First-principles data

1. LiCl·H2O (Cmcm, no. 63): r2SCAN + SOC VB spin splitting 0.00 meV, valence-band spin-splitting coefficient α 0.00 eV Å, conduction-band spin splitting Δc 0.00 meV, linear spin-splitting coefficient of the conduction band 0.00 eV Å
2. ZnS2O6Cl2 (P-3, no. 147): r2SCAN + SOC VB spin splitting 0.00 meV, valence-band spin-splitting coefficient α 0.00 eV Å, conduction-band spin splitting Δc 0.00 meV, linear spin-splitting coefficient of the conduction band 0.00 eV Å
3. LaCuO3 (Pnma): DFT-r2SCAN mh* along c 0.39 mₑ, hole effective mass along a 0.43 mₑ, m*h,b 4.2 mₑ
4. CdSnSbAs (I212121, no. 24), Sn-119 Moessbauer spectrometry: r2SCAN+rVV10 Sn Mössbauer shift δ (w.r.t. CaSnO3 or SnO2) 1.90 mm/s, quadrupolar splitting for Sn 0.27 mm/s, electric field gradient Vzz at Sn -3.11 ×10²¹ V/m², tin electric field gradient (EFG) asymmetry parameter 0.63
5. MgMnFeO4 (P4122, no. 91): r2SCAN+U 300 K effective density of valence-band states NV 1.4e+20 cm⁻³, VB1–VB2 splitting in the spin channel of the VBM 0.00 eV, energy spacing ΔE between the α- and β-spin valence-band tops 0.68 eV
6. Ca2YMn3O9 (Pnma, no. 62): r2SCAN+U number of electrons in occupied 4d states per Y atom 1.1, normalized first moment of the occupied Y 4d projected density of states about EF -4.11 eV, number of electrons in occupied 3d states per Mn atom 4.8, normalized first moment of the occupied Mn 3d projected density of states about EF -4.78 eV, number of electrons in occupied 2p states per O atom 5.1, normalized first moment of the occupied O 2p projected density of states about EF -3.65 eV
7. Cs2NaTl3Br6 (C2/m, no. 12): r2SCAN+rVV10 calculated direct band gap with SOC 3.26 eV
8. Ti2Ru3Ga (P4/mmm): DFT-r2SCAN interband imaginary permittivity ε″ at 3 eV 31, interband imaginary permittivity ε″ at 5 eV 13